{"formula": "AuNiSb", "sg": "F-43m", "case": "neutral Sb vacancy, 24-atom cell, from the pure elements", "xc": "PET-OMAD-S (machine-learned potential)", "defect formation energy [eV]": 2.9}